Within HSE06 (relaxed in HSE06), H interstitial in 3:2:1 (In:Ga:Zn) amorphous In-Ga-Zn oxide (174-atom supercell, sample 5, EF at the CBM, referenced to ½H2) (remark: a learned potential made the glass; the activation energy is too high, to judge by measurements) is found to have a ΔEf(min) + ΔEm(long-range) for charge state +1 of 0.17 eV.

vacant O site in amorphous InGaZnO4 (270 K/ps quench) (168-atom supercell, sample 5, EF at the CBM, referenced to ½O2) was studied in HISS (remark: a learned potential made the glass; not checked against measurements; the highest saddle's energy is only estimated; corrected for the glass's own relaxation; a lower path may be missing), where its ΔEf(min) + ΔEm(long-range) for charge state +2 equals 4.50 eV.

V_O defect in amorphous In-Ga-Zn oxide, In/Ga/Zn = 2/1/1 (average over samples, Fermi energy at the conduction band bottom, with respect to ½O2) was studied in HSE06 (relaxed in HSE06) (remark: a learned potential made the glass; not checked against measurements), where its ΔEf(min) + ΔEm(long-range) for charge state +2 equals 3.18 eV.

amorphous indium zinc oxide (In:Zn = 1:5 in atomic ratio) with interstitial hydrogen (150-atom supercell, sample 4, EF at the CBM, referenced to ½H2) was studied in DD-PBE0 (remark: a learned potential made the glass; the activation energy is too high, to judge by measurements), where its ΔEf(min) + ΔEm(long-range) for charge state +1 equals 0.30 eV.

Within HSE06 (relaxed in HSE06), H interstitial in 5:1:3 (In:Ga:Zn) amorphous In-Ga-Zn oxide (168-atom supercell, sample 3, EF at the CBM, referenced to ½H2) (remark: a learned potential made the glass; the activation energy is too high, to judge by measurements) is found to have a ΔEf(min) + ΔEm(long-range) for charge state +1 of 0.05 eV.

missing oxygen atom in amorphous Ga-Zn oxide with an Ga-to-Zn atomic ratio of 1:2 (156-atom supercell, sample 4, EF at the CBM, referenced to ½O2) was studied in HSE06 (relaxed in HSE06) (remark: a learned potential made the glass; not checked against measurements), where its ΔEf(min) + ΔEm(long-range) for charge state +2 equals 4.85 eV.

amorphous indium gallium oxide (In:Ga = 3:1 in atomic ratio) with interstitial hydrogen (180-atom supercell, sample 1, EF at the CBM, referenced to ½H2) was studied in HSE06 (relaxed in HSE06) (remark: a learned potential made the glass; the activation energy is too high, to judge by measurements), where its ΔEf(min) + ΔEm(long-range) for charge state +1 equals -0.05 eV.

V_O defect in amorphous In-Ga-Zn oxide, In/Ga/Zn = 1/1/2 (162-atom supercell, sample 3, EF at the CBM, referenced to ½O2) was studied in HSE06 (remark: a learned potential made the glass; not checked against measurements), where its ΔEf(min) + ΔEm(long-range) for charge state +2 equals 3.61 eV.

Within HSE06 (relaxed in HSE06), amorphous indium gallium oxide (In:Ga = 2:1 in atomic ratio) with interstitial hydrogen (180-atom supercell, sample 1, EF at the CBM, referenced to ½H2) (remark: a learned potential made the glass; the activation energy is too high, to judge by measurements) is found to have a ΔEf(min) + ΔEm(long-range) for charge state +1 of 0.06 eV.

missing oxygen atom in amorphous Ga-Zn oxide with an Ga-to-Zn atomic ratio of 5:1 (174-atom supercell, sample 4, EF at the CBM, referenced to ½O2) was studied in HISS (remark: a learned potential made the glass; not checked against measurements), where its ΔEf(min) + ΔEm(long-range) for charge state +2 equals 6.39 eV.

Within DD-PBE0, interstitial H in amorphous In-Ga-Zn oxide (In:Ga:Zn = 5:1:6) (162-atom sample no. 7, Fermi level at the conduction band minimum, against ½H2) (remark: a learned potential made the glass; the activation energy is too high, to judge by measurements) is found to have a ΔEf(min) + ΔEm(long-range) for charge state +1 of 0.23 eV.

Within HSE06 (relaxed in HSE06), an O vacancy in amorphous In-Ga-Zn oxide (In:Ga:Zn = 3:1:1) (168-atom sample no. 5, Fermi level at the conduction band minimum, against ½O2) (remark: a learned potential made the glass; not checked against measurements; corrected for the glass's own relaxation) is found to have a ΔEf(min) + ΔEm(long-range) for charge state +2 of 3.01 eV.

Within HSE06 (relaxed in HSE06), interstitial H in amorphous In-Ga-Zn oxide (In:Ga:Zn = 1:3:6) (154-atom sample no. 3, Fermi level at the conduction band minimum, against ½H2) (remark: a learned potential made the glass; the activation energy is too high, to judge by measurements) is found to have a ΔEf(min) + ΔEm(long-range) for charge state +1 of 0.59 eV.

Within HISS, H interstitial in 2:3:1 (In:Ga:Zn) amorphous In-Ga-Zn oxide (174-atom supercell, sample 1, EF at the CBM, referenced to ½H2) (remark: a learned potential made the glass; the activation energy is too high, to judge by measurements) is found to have a ΔEf(min) + ΔEm(long-range) for charge state +1 of 0.90 eV.

amorphous indium gallium oxide (In:Ga = 1:2 in atomic ratio) with interstitial hydrogen (180-atom supercell, sample 4, EF at the CBM, referenced to ½H2) was studied in HSE06 (relaxed in HSE06) (remark: a learned potential made the glass; the activation energy is too high, to judge by measurements), where its ΔEf(min) + ΔEm(long-range) for charge state +1 equals 0.54 eV.

amorphous gallium zinc oxide (Ga:Zn = 2:1 in atomic ratio) with interstitial hydrogen (168-atom supercell, sample 2, EF at the CBM, referenced to ½H2) was studied in HSE06 (relaxed in HSE06) (remark: a learned potential made the glass; the activation energy is too high, to judge by measurements), where its ΔEf(min) + ΔEm(long-range) for charge state +1 equals 0.69 eV.